Computed values

When the reaction Si-O + HBr → Si-Br + H-O of one molecule with one Si-O bond in porous OSG low-k dielectric (SiCOH) with Si:CH3 = 3:2 (represented by Si₂₇C₁₈O₄₅H₅₄) (at one 1.62 Å bond picked as typical, with the attacked Si bonded to 4 O, and the leaving O to 2 Si at an angle of 141° to the bond) is calculated with r²SCAN+rVV10 (remark: this method missed its lab check on reaction energies; the glass is a bond-switching model), the Δ_rG at 25 °C and gas partial pressures of 1 bar each is 0.66 eV, the Δ_rG at 400 °C and gas partial pressures of 1 bar each is 1.22 eV and the Δ_rG at 900 °C and gas partial pressures of 1 bar each is 1.93 eV.
We ran r²SCAN+rVV10 on the reaction Si-CH3 + HCl → Si-Cl + CH4 of one molecule with one Si-CH3 bond in amorphous Si₃₆N₂₂C₂₈H₅₄ (SiCN:H, [H] = 39 at.%) (at one 1.87 Å bond picked as typical, with the attacked Si bonded to 1 H and 3 C, and the leaving C to 3 H and 1 Si at angles of 105°, 113° and 114° to the bond) (remark: this method missed its lab check on reaction energies; the glass is a bond-switching model) and found that its reaction free energy ΔG (T = 25 °C, p = 1 bar for each gas, byproduct desorbed into the gas) is -1.14 eV, its reaction free energy ΔG (T = 400 °C, p = 1 bar for each gas, byproduct desorbed into the gas) is -1.11 eV and its reaction free energy ΔG (T = 900 °C, p = 1 bar for each gas, byproduct desorbed into the gas) is -1.04 eV.